* two-atom system of uncharged Ge and I in free space, lowest electronic state found, relative to the separated-atom limit: scalar-relativistic LDA (remark: not checked against measurements) interaction energy (2.2 Å apart) -3.234 eV
* S substituting for Co at the coincidence interface of Si-terminated CoSi2(111) with N-terminated WC-type TaN(0001), solute coverage 1 atom per 0.86 nm², 7:12 coincidence cell, 10.9° rotation, TaN strained -2.2% and -2.2%: r²SCAN (remark: this method missed its lab check; an idealized interface, with no sites tried inside the TaN; a lower structure may exist; the clean interface may be only metastable; the conductor would break within itself first; the fracture surfaces are metastable) Rice-Wang change in the work of separation per solute atom (negative if embrittling) (solute on the CoSi2 fracture surface) -1.19 eV, change in the work of separation per area (solute on the CoSi2 fracture surface) -0.22 J/m²
* pristine Co(0001), reaction MoCl5 → MoCl4* + Cl* at a full inhibitor layer of (dimethylamino)trimethylsilane (bound by SiMe3(NMe2) → SiC5H14N* + ½ H2; 2.0 per nm²), less one molecule per cell,, surface cell area 1.47 nm²: r2SCAN+rVV10 Bader charge of the reacting Co atom at the transition state 0.13 e, Bader charge of the reacting Mo atom at the transition state 1.35 e, Bader charge of the reacting Cl atom at the transition state -0.60 e
* amorphous InGaZnO<sub>4</sub> bearing 6.9 OH groups per square nanometer, surface Ga atom (bonded to 4 O, and to N of the adsorbate; 2.3 Å below the adsorbate-free surface's top heavy atom) beside intact adsorbed NH3, adsorbed at a surface density of 0.86 × 10¹⁴ per cm²: r2SCAN ΔSCF on r2SCAN+rVV10 geometries (remark: its lab check passed, but had no case like this; one small patch, and a learned potential made the glass; the surface is metastable, as it has a lower form) core-level Ga 2p3/2 binding-energy shift (relative to the substrate's own line) 0.51 eV, initial-state part of the Ga 2p3/2 shift (relative to the substrate's own line) 0.26 eV, final-state (screening) part of the Ga 2p3/2 shift (relative to the substrate's own line) 0.25 eV
* Mo (Im-3m), (433) surface, unreconstructed, vicinal to (211): LDA on rescaled PBEsol geometries (remark: not checked against measurements) work function 4.23 eV; vs expt.: Mo (Im-3m): work function = 4.53 eV (approximate, electrode metal)
* pristine W(110), reaction butanal → C4H7O* + H* (by C-H scission), surface cell area 1.13 nm², p = 10 Pa: transition-state theory on optB88-vdW//r2SCAN+rVV10 (remark: r2SCAN+rVV10 missed its lab check on sticking probabilities) Arrhenius activation energy of the reaction from the adsorbed state (250 °C) 0.27 eV, log10 of the rate constant of the reaction from the adsorbed state in s⁻¹ (250 °C) 10.6, log10 of the reverse rate constant in s⁻¹ (250 °C) 6.7, log10 of the reaction probability per collision (250 °C) 0.0
* transition structure for the gas-phase conversion of H<sub>2</sub>O and SiF(OSiH<sub>3</sub>)<sub>3</sub> into HF and Si(OH)(OSiH<sub>3</sub>)<sub>3</sub>, singlet path; second reactant: a molecular model of a fluoride; surface modeled: silica: ωB97X-D3(BJ) H-O distance (breaking bond) 1.07 Å, H-O Mayer bond order (breaking bond) 0.66, Si-F distance (breaking bond) 2.04 Å, Si-F Mayer bond order (breaking bond) 0.48, H-F distance (forming bond) 1.34 Å, H-F Mayer bond order (forming bond) 0.27
* dissociation of adsorbed RuH(PF<sub>3</sub>)<sub>4</sub> into adsorbed RuH(PF<sub>3</sub>)<sub>3</sub> and PF<sub>3</sub> on the Al-terminated RuAl(100) surface: optB88-vdW//rev-vdW-DF2 (remark: the same calculation in rev-vdW-DF2 missed its lab check) activation barrier from the adsorbed reactant 1.03 eV
* gas-phase ion-pair dissociation e⁻ + CHF<sub>2</sub>CHF → C<sub>2</sub>HF<sub>3</sub>⁺ + H⁻ + e⁻, parent molecule: 1,2,2-trifluoroethyl radical: r2SCAN-D4//ωB97X-D3(BJ) (remark: not checked against measurements) thermochemical threshold energy at 0 K 10.93 eV
* a free-standing (001) film of 6 cation layers cut from non-polar orthorhombic (Pbcn) HfO2, indexed on a 4.9 × 5.7 × 5.2 Å cell, with 1 H2O taken up on each face per 28 Å² cell: r2SCAN+rVV10 (remark: not checked against measurements; sensitive to the arrangement of H; the k-mesh can miss a band edge) electron affinity (from the bulk band edge, mean of both faces) 1.38 eV
* reaction AlH(N(CH3)2)2* → AlH(N(CH3)2)* + N(CH3)2* on Al/Sc-terminated Al3Sc(111): harmonic transition-state theory on RPBE//rev-vdW-DF2 log10 of the forward rate constant in s⁻¹ (200 °C) 5.3, log10 of the forward rate constant in s⁻¹ (300 °C) 6.7, log10 of the forward rate constant in s⁻¹ (400 °C) 7.7, log10 of the backward rate constant in s⁻¹ (300 °C, per site at unit coverages) 9.6, log10 of the reaction probability per collision from the gas (300 °C) -4.0
* O2 adsorbed on Ru(0001) precovered with 2.0 tmm per nm², 1.02 nm² cell, tmm: trimethylenemethane: r2SCAN+rVV10//rev-vdW-DF2 (remark: the same calculation in rev-vdW-DF2 missed its lab check on clean surfaces; an adsorbed state may be short-lived; it may split as it lands) adsorption energy (negative if bound) -2.38 eV
* isolated Mg atom on suspended single-layer h-BN containing a hexavacancy whose 6 edge atoms are each passivated by one H: rev-vdW-DF2 on r2SCAN+rVV10 geometries (remark: not checked against measurements) barrier to pass through the sheet from where it lands 1.91 eV
* Be-doped rock-salt MgO (1 Be replacing Mg in 16 formula units), epitaxial (111) film at +1% misfit strain, monoclinic Cm: HSE06 on r2SCAN+rVV10 geometries (remark: not checked against measurements) calculated band gap 6.29 eV
* SnF<sub>4</sub>(s) (I4/mmm), etch reaction SnF4(s) + Hhfac(g) → SnF3(hfac)(g) + HF(g): r2SCAN+rVV10 overall reaction energy per atom removed 1.90 eV
* β-Si<sub>3</sub>N<sub>4</sub>(10-10) slab carrying 4.5 NH<sub>2</sub> and 4.5 NH per square nanometer, recoil ejection of Si(NH2) from the surface, Si(NH<sub>2</sub>) recoiling as a unit along the outward normal, bound to the surface by 3 Si–N bonds, its Si initially 2.23 Å below the uppermost atom, 1.32 nm² supercell at 0 K: HSE06 on r2SCAN geometries (remark: not checked against measurements) frozen-atom removal energy (to take neutral Si(NH2) far away with every atom frozen) 12.78 eV